First-principles data

r²SCAN gives the (201) surface of CaAgO2 (space group Cmme) (ending in O over Ca2Ag2O2) a surface energy of 0.73 J/m².

r²SCAN gives the (110) facet of tetragonal Mg8Pd (space group I4/mmm, no. 139) (2 Mg termination above Mg) a surface energy of 0.66 J/m².

r²SCAN predicts that the (010) facet of orthorhombic SbO(AsO4) (space group P212121, no. 19) (O termination above OAs, a half layer of O, O, Sb, O and O) has a surface energy of 1.20 J/m².

r²SCAN predicts that the (110) surface of LaPd4Sb (space group Cmmm) (ending in half a plane of PdSb over Pd) has a surface energy of 1.26 J/m².

r²SCAN predicts that the (001) facet of tetragonal SrRu2Zn2B (space group P4/mmm, no. 123) (a half layer of Sr termination above Zn) has a surface energy of 1.12 J/m².

r²SCAN predicts that the (010) facet of monoclinic AgSiTeO6 (space group C2/c, no. 15) (Si termination above 2 O and 2 O) has a surface energy of 1.11 J/m².

r2SCAN+rVV10 gives the (001) surface of PdGeSeS2 (space group C2/m) (ending in S over Ge) a surface energy of 0.16 J/m².

r²SCAN gives the (100) facet of orthorhombic Li2Sm2Ge3 (space group Cmcm, no. 63) (Li2Sm2Ge3 termination above Li2Sm2Ge3) a surface energy of 1.33 J/m².

r²SCAN gives the (10-10) facet of hexagonal MnNb4S8 (space group P63/mmc, no. 194) (a half layer of Nb termination above 2 S) a surface energy of 1.18 J/m².

r²SCAN gives the (100) facet of orthorhombic BiScO4 (space group Cmmm, no. 65) (O termination above BiScO2) a surface energy of 1.57 J/m².

r2SCAN+rVV10 gives the (10-17) surface of Bi2SnTe4 (space group R-3m) (ending in Te over Bi2SnTe2) a surface energy of 0.38 J/m².

r²SCAN predicts that the (001) facet of tetragonal CaSiP2 (space group P41212, no. 92) (2 P termination above Ca) has a surface energy of 0.75 J/m².